Task: estimate the HSE06 result for orthorhombic Al2TiO5 (Pnnm).
Answer: calculated band gap 5.64 eV

Q: What does PBEsol+D3(BJ) give for monoclinic Pb3Be3S2Se4 (Cm) (uniaxially strained by +0.75% along [010])?
A: The volume is 23.1 Å³/atom.

Task: estimate the WC result for tetragonal LiCd2GaSe4 (I-42m).
Answer: electron effective mass 0.13 m_e

Q: What does r2SCAN give for rhombohedral Pt2Ge3Se5 (R-3m) (pressure: 12 GPa)?
A: The lattice constant a is 3.743 Å, the lattice constant c is 44.07 Å, the density is 9.346 g/cm³, the mean distance to the nearest neighbour is 2.595 Å, the shortest distance from Pt to its first shell of neighbours is 2.557 Å and the longest distance from Pt to its first shell of neighbours is 2.569 Å.

Task: estimate the WC result for rhombohedral ordered HgSi0.25Ge0.75 (R3m) (in the Sn4SiGe3 lattice).
Answer: density of states within about 0.2 eV of the Fermi level 0.318 states/eV per atom

Task: estimate the PBEsol result for orthorhombic Ag2Ge4O9 (Pca21).
Answer: formation energy -1.29 eV/atom

Q: What does evGW0@r²SCAN give for monoclinic NaHg2GaSe3S (Cm) (in the AgHg2GaSe3S lattice)?
A: The calculated band gap is 1.42 eV.

Q: What does r2SCAN give for GaS (P63/mmc) (started as wurtzite)?
A: The mean Fermi velocity is 6.817 10⁵ m/s.

Task: estimate the HSE06 result for tetragonal CrHfCN (I-4m2).
Answer: calculated band gap 0.00 eV

Task: estimate the PBEsol result for RbPH (P1) (on the lattice of CsPH) (remark: doubtful).
Answer: hole mass (harmonic mean over directions) 2.870 m_e

Q: What does HSE06 give for tetragonal CdCoC4N4Se4 (I-4) (remark: doubtful: it includes the strain energy of another functional's geometry)?
A: The formation energy is 0.13 eV/atom.

Q: What does HSE06+BSE give for cubic Cs3LuF6 (Fm-3m) (remark: doubtful)?
A: The binding energy of the lowest direct exciton is 2.286 eV, the energy of the lowest bright exciton is 5.556 eV and the refractive index at 589 nm with excitons is 1.506.

Q: What does MACE-MPA-0 (machine-learned potential) give for trigonal IrPt6Ag3 (P3m1) (remark: without LO-TO splitting)?
A: The highest zone-center phonon is 156 cm-1.

Task: estimate the rVV10 result for triclinic C52H62Si2 (P-1) (remark: doubtful: the cell isn't fully relaxed).
Answer: calculated smallest direct gap 0.563 eV

Q: What does r2SCAN give for monoclinic Sc2AlBN4 (Pm)?
A: The density is 3.712 g/cm³, the mean distance to the nearest neighbour is 1.773 Å, the lattice constant a is 4.622 Å, the lattice constant b is 3.052 Å, the lattice constant c is 5.831 Å and the β of the conventional cell is 92.12 °.

Task: estimate the r2SCAN result for rhombohedral ZnTiCl6 (R-3).
Answer: volume 21.9 Å³/atom